rev-vdW-DF2 gives the reaction dmap* → CH3N(CH3)CH2CH(CH2)O* + H* on Al-terminated θ-CuAl2(001) (dmap: 1-dimethylamino-2-propoxide) a breaking C-H bond distance at the TS of 1.62 Å, a transition-state imaginary-mode wavenumber with immobile slab atoms, sign dropped of 1227 cm^-1, a net Bader charge on the adsorbate in the activated complex of -1.78 e and a change in forward activation energy on including zero-point energy of -0.23 eV.
r²SCAN+rVV10//rev-vdW-DF2 gives CH3NH2 adspecies on the Si termination of C54 TiSi2(111) (remark: the same calculation in rev-vdW-DF2 missed its lab check) an adsorption energy (negative values indicate binding) of -0.93 eV and a ΔE_form with CH4, NH3 and H2 gases as the energy reference of 0.21 eV.
HSE06 ΔSCF on r²SCAN+rVV10 geometries predicts that an N atom (in C8H25N4Zr; bonded to H, 2 C and Zr) of reacted Zr(NMe2)4 (turned into C8H25N4Zr (with H from the slab, on Ga and O)) on non-crystalline InGaZnO4 carrying 6.9 OH per nm² of surface (adsorption density 0.86 nm⁻²) (remark: its lab check passed, but had no case like this; one small patch, and a learned potential made the glass; the surface is metastable, as it has a lower form; other products may be lower) has a N 1s binding energy (referenced to the vacuum level of the adsorbate-free surface, calibrated to one measured line) of 404.95 eV.
r²SCAN on r²SCAN+rVV10 geometries gives a surface In atom (bonded to 4 F and 3 O; 2.1 Å below the surface's top heavy atom) of fluorinated bixbyite In2O3(111), with 10.1 F per nm² (remark: one of several forms of this termination) a ground-state QTAIM charge of In of 2.08 e and a Bader charge of In with the core hole (hole charge included) of 2.55 e.
PBEsol + dilute-defect thermodynamics predicts that Mo vacancy in Mo3Si (space group Pm-3n) (remark: not checked against measurements) has an effective E_f of the defect in stoichiometric material at low T of 2.21 eV.
RPBE on rescaled r²SCAN geometries gives a freestanding (111) thin film (t = 1.89 nm) of Al3Sc (scandium trialuminide) (space group No. 221) (thickness: 8 atomic layers, top-side adsorbate: ordered H at 3.5 atoms/nm², temperature: 300 K, transport direction: [1-21]) (remark: not checked against measurements) a ballistic Landauer conductance per unit width at μ − EF = -0.2 eV of 10.0 G₀/nm, a ballistic Landauer conductance per unit width at μ − EF = -0.1 eV of 8.90 G₀/nm, a ballistic Landauer conductance per unit width at μ − EF = +0.1 eV of 8.83 G₀/nm and a ballistic Landauer conductance per unit width at μ − EF = +0.2 eV of 8.90 G₀/nm.
ωB97M-V//ωB97X-D3(BJ) predicts that the dissociation of gas-phase WO2Br2⁺ into WOBr2⁺ and O (remark: not checked against measurements) has an E_diss at 0 K of 4.14 eV.
r2SCAN predicts that Al on In's site with added H near the interface of amorphous HfO2 on amorphous In2O3 (6.7 Å into the amorphous In2O3 from interface 1) (remark: one site in one model; shallow levels aren't counted) has a thermodynamically stable charge state for all Fermi levels in the gap of amorphous In2O3 of 1 e.
ωB97M-V//ωB97X-D3(BJ) predicts that gaseous In(CH2tBu)Cl2 (name: dichloro(neopentyl)indium) has a C 2p weight in the hole orbital created by vertical ionization of 52 %, a Cl 3p weight in the hole orbital created by vertical ionization of 31 %, an In 5s weight in the hole orbital created by vertical ionization of 5 % and an RMS radius of the vertically ionized orbital of 2.4 Å.
RPBE//rev-vdW-DF2 gives the Al3Ti(110) surface reaction AlH(N(CH3)3) → AlH + N(CH3)3 (Al termination, all species adsorbed) a forward activation barrier from the adsorbed reactant of 0.37 eV.
r2SCAN predicts that a Ta interstitial defect in GeSi3 (space group No. 115) (chemically ordered alloy) (remark: may be far off, from a poor partition) has a Bader charge on Ta for defect charge state q = 0 of 0.76 e.
PBE0-D3(BJ)/SMD//B3LYP-D4 gives the aqueous wet-etch step in which two HF together break the Si-O bond of the SiO2 model Si(OSiH3)2(OH)-OSiH3 (associative route in 1 M pre-associated etchant with 3 extra explicit solvent waters) (remark: this method missed its lab check; in ωB97M-V/SMD it lies below a neighboring minimum, so is no barrier from that side) a ΔG‡(TS2, H transfer) measured from the separated reactants at 25 °C of 52.1 kJ mol⁻¹ and a relative Gibbs energy of TS3 (Si-O scission, 25 °C, separated reactants = 0) of 52.8 kJ mol⁻¹.
r²SCAN+rVV10 predicts that the reaction O-H* + Hf(NEtMe)4 → O-Hf(NEtMe)3* + HNEtMe (first ligand exchange) on OH/H-terminated Si(100)-(2×1), one of each per dimer, with all OH groups on the same side of the dimer row (lateral cell area of 1.18 nm²) (remark: this method missed its lab check on barriers; no saddle was found; the barrier from the intact adsorbed state is unknown) has an activation energy relative to the initial point of the path of 0.00 eV and an overall activation energy, largest rise from any state to a later one, with desorption included of 0.74 eV.
r2SCAN gives Ru interstitial in a-Si3N4 (charge state +2, averaged over the lowest-energy site in each cell) (remark: this method missed its lab check; a learned potential made the glass; the guest binds to a flaw of the glass in some cells) a dNN of Ru of 2.07 Å.
CCSD(T)//ωB97X-D3(BJ) predicts that the gas-phase dissociative ionization e⁻ + BH2(NHtBu) → BH(NHtBu)⁺ + H + 2 e⁻ (remark: not checked against measurements) has a thermodynamic threshold energy at 0 K of 10.72 eV.
rev-vdW-DF2 predicts that SiN(CH3)2 adsorbed on Ni/Si-terminated NiSi(111) (remark: this method missed its lab check) has a ΔE_form (ref. CH4(g), NH3(g), SiH4(g), H2(g)) of 0.28 eV.
PBEsol ΔSCF on r²SCAN+rVV10 geometries gives a Cl atom (in ClF, which has no bond to the surface; bonded to F) of reacted ClF3 (split into ClF2 (on Hf) and F (on Hf)) on OH-terminated m-HfO2(-111) (terminal OH: 2.3 nm⁻², bridging OH: 2.3 nm⁻²) (adsorption density 0.76 nm⁻²) (remark: not checked against measurements; other products may be lower; less sure, as electrons probably drifted into a level that the hole pulls down) a Cl 2p3/2 CLS relative to Cl coordinated to 3 F in an isolated ClF3 molecule of -7.03 eV.
DD-PBE0 predicts that a molecule of N2 occupying an interstice in an amorphous oxide of In and Zn in the atomic ratio 1:5 (void-adjacent site, q = 0 geometry: N2 molecule, no metal bond on one N, d(N–In) = 2.57 Å for the other, EF = E_CBM, referenced to gas-phase N2) (remark: a learned potential made the glass; not checked against measurements; without dispersion; one site in one model) has an E_f (q = 0) of 1.33 eV.
ωB97M-V//ωB97X-D3(BJ) gives homolytic Ca–allyl bond cleavage in gas-phase Ca(allyl) (remark: not checked against measurements) a bond dissociation energy D_0 of 1.41 eV.
r2SCAN gives a freestanding (110) thin film (t = 2.96 nm) of Al (aluminum) (space group No. 225) (decomposed using atomic-sphere projections, conduction along [1-10] at 300 K, film of 21 atomic planes) a relative surface-state contribution to the ballistic conductance (states with over 75% weight within 5 Å of the surface) of 0.0 %.
transition-state theory on optB88-vdW//r²SCAN+rVV10 predicts that the reaction Mo(NtBu)2(NMe2)2 → Mo(NtBu)2(NMe2)* + NMe2* (Mo(NtBu)2(NMe2)2 = bis(tert-butylimido)bis(dimethylamido)molybdenum) at a full inhibitor layer of 3-hexyne (bound by hexyne → C6H9* + ½ H2; 2.8 per nm²) on clean TiN(100) (at a gas pressure of 10 Pa, in a 1.78 nm² simulation cell) (remark: not checked against measurements; a product has no bond to the surface, and might desorb; an unconfirmed saddle; its electronic state is in doubt; other bonds change too; the inhibitors move aside, over an unknown barrier; with estimated vibrations) has a base-10 logarithm of the reverse rate coefficient in s⁻¹ at 250 °C of 0.4.
transition-state theory on rev-vdW-DF2//r²SCAN+rVV10 gives HfCl4 adsorbed on a full inhibitor layer of (dimethylamino)dimethyl(octyl)silane (bound by SiMe2(nOct)(NMe2) → SiC12H28N* + ½ H2; 1.3 per nm²), less one molecule per cell, on Cu (111), bare (at a gas pressure of 10 Pa, in a 1.48 nm² simulation cell) (remark: not checked against measurements; with estimated vibrations) a log10 θ_mol,eq (fractional, non-reactive) at 250 °C of -1.9.
HSE06 predicts that W at the Li position in LiNbO3-type lithium tantalate (remark: an unsure finite-size correction) has a zero-phonon line for hole capture in charge state +4 of 3.23 eV, a Franck–Condon shift for hole capture at charge +4 of 1.26 eV, an avg. phonon energy (h⁺ capture at q = +4) of 77 meV, a lower limit on the Huang–Rhys factor for hole capture by a center of charge +4 of 16.4, a classical energy barrier for hole capture by multiphonon emission at charge +4 of 0.77 eV and a vertical emission energy for radiative hole capture by the +4 state of 1.97 eV.
r²SCAN+rVV10 gives the reaction HF(g) → HF(surface, split or whole) on AlN(10-10), with one F on each top Al and one H on each top N, after adsorbing 2.2 HF per nm² (A = 0.93 nm² per surface cell) (remark: not checked against measurements; a rebuilt layer, which a real surface needn't reach) a coverage-averaged reaction energy, 0 → this coverage of -1.07 eV and an average reaction energy from 1.1 per nm² to this coverage of -1.59 eV.